We ran DFT (LDA) on wurtzite ZnO doped with In (4.17% of cation sites), charge-compensated by cation vacancies (2.08% of cation sites) (no applied stress, one SQS realization with cell contents Zn45In2O48, uniformly poled (one domain)) (remark: the same calculation in r2SCAN+rVV10 missed its lab check; the gap is narrow, which makes responses unsure) and found that its d33 is 21.5 pm/V, its d31 is -8.6 pm/V, its d15 is -14.5 pm/V and its clamped-film piezoelectric coefficient d33,f along c is 11.25 pm/V. When polar orthorhombic (Pca21) Hf0.5Zr0.5O2 with Cd on 6.25% of the cation sites and compensating vacancies on 3.12% of the O sites (mechanically free, single Hf15Zr15Cd2O62 SQS, monodomain, long axis as 1, polarization as 3, sign of P taken from the fluorite reference) is calculated with DFT-HSE06 (remark: not checked against measurements), the d33 is -0.8 pm/V, the d31 is -2.8 pm/V, the d32 is -2.5 pm/V, the d15 is -2.6 pm/V, the d24 is 6.0 pm/V and the clamped-film piezoelectric coefficient d33,f along c is -2.48 pm/V. When polar orthorhombic (Pca21) Hf0.5Zr0.5O2 with Dy on 12.5% of the cation sites and compensating vacancies on 3.12% of the O sites (mechanically free, single Hf14Zr14Dy4O62 SQS, monodomain, long axis as 1, polarization as 3, sign of P taken from the fluorite reference) is calculated with DFT (LDA) (remark: not checked against measurements; functionals disagree widely), the d33 is -2.0 pm/V and the clamped-film piezoelectric coefficient d33,f along c is -2.01 pm/V. When w-Al0.67Sc0.33N with 6.25% O on the anion sublattice and 2.08% compensating vacancies on the cation sublattice (no applied stress, one SQS realization with cell contents Al31Sc16N45O3, uniformly poled (one domain)) is calculated with DFT-r2SCAN (remark: the same calculation in r2SCAN+rVV10 missed its lab check), the d33 is 18.6 pm/V, the d31 is -6.6 pm/V, the d15 is -2.4 pm/V and the clamped-film piezoelectric coefficient d33,f along c is 10.92 pm/V. When wurtzite AlN with Lu on 8.33% of the cation sites (stress-free, one quasi-random Al44Lu4N48 cell, single domain) is calculated with DFT (LDA) (remark: the same calculation in r2SCAN+rVV10 missed its lab check), the d33 is 8.5 pm/V, the d31 is -3.5 pm/V, the d15 is -3.2 pm/V and the clamped-film piezoelectric coefficient d33,f along c is 5.84 pm/V. We ran DFT-r2SCAN on wurtzite GaN with Li on 12.5% of the cation sites and P on 12.5% of the cation sites (stress-free, one quasi-random Ga36Li6P6N48 cell, single domain) (remark: the same calculation in r2SCAN+rVV10 missed its lab check) and found that its d33 is 1.5 pm/V, its d31 is -1.1 pm/V, its d15 is -2.7 pm/V and its clamped-film piezoelectric coefficient d33,f along c is 0.93 pm/V. When wurtzite Al0.67Sc0.33N with carbon and oxygen impurities occupying 4.17% and 4.17% of the anion sublattice, respectively (no applied stress, one SQS realization with cell contents Al32Sc16C2N44O2, uniformly poled (one domain)) is calculated with DFT (LDA) (remark: the same calculation in r2SCAN+rVV10 missed its lab check), the d33 is 31.1 pm/V, the d31 is -10.8 pm/V, the d15 is -2.5 pm/V and the clamped-film piezoelectric coefficient d33,f along c is 15.49 pm/V. We ran DFT-r2SCAN on wurtzite GaN with Ca on 16.7% of the cation sites and Nb on 8.33% of the cation sites (stress-free, one quasi-random Ga36Ca8Nb4N48 cell, single domain) (remark: the same calculation in r2SCAN+rVV10 missed its lab check) and found that its d33 is 6.2 pm/V, its d31 is -2.8 pm/V, its d15 is -4.3 pm/V and its clamped-film piezoelectric coefficient d33,f along c is 3.94 pm/V. We ran DFT (LDA) on wurtzite Al0.67Sc0.33N with Ca on 2.08% of the cation sites and O on 2.08% of the anion sites (stress-free, one quasi-random Al31Sc16CaN47O cell, single domain) (remark: the same calculation in r2SCAN+rVV10 missed its lab check) and found that its d33 is 40.2 pm/V, its d31 is -14.1 pm/V, its d15 is -2.6 pm/V and its clamped-film piezoelectric coefficient d33,f along c is 17.49 pm/V. When wz-AlN with a cation-site Y concentration of 25% (no applied stress, one SQS realization with cell contents Al36Y12N48, uniformly poled (one domain)) is calculated with DFT-PBEsol (remark: the same calculation in r2SCAN+rVV10 missed its lab check), the d33 is 14.7 pm/V, the d31 is -6.2 pm/V, the d15 is -5.2 pm/V and the clamped-film piezoelectric coefficient d33,f along c is 8.56 pm/V. When polar orthorhombic (Pca21) HfO2 with Gd on 6.25% of the cation sites, Si on 3.12% of the cation sites and compensating vacancies on 1.56% of the O sites (stress-free, one quasi-random Hf29Gd2SiO63 cell, single domain, axis 1 the long one and 3 along the polarization as counted from fluorite) is calculated with DFT-r2SCAN (remark: not checked against measurements), the d33 is -0.9 pm/V, the d31 is -2.1 pm/V, the d32 is -1.5 pm/V, the d15 is 0.1 pm/V, the d24 is 9.5 pm/V and the clamped-film piezoelectric coefficient d33,f along c is -1.97 pm/V. When polar orthorhombic (Pca21) HfO2 with Al on 12.5% of the cation sites, Ge on 6.25% of the cation sites and compensating vacancies on 3.12% of the O sites (stress-free, one quasi-random Hf26Al4Ge2O62 cell, single domain, axis 1 the long one and 3 along the polarization as counted from fluorite) is calculated with DFT-HSE06 (remark: not checked against measurements; the polar phase is strongly distorted; uncertain, as one strain is very soft), the d33 is -1.5 pm/V, the d31 is -5.9 pm/V, the d32 is -0.7 pm/V, the d15 is -16.8 pm/V and the d24 is 1.3 pm/V.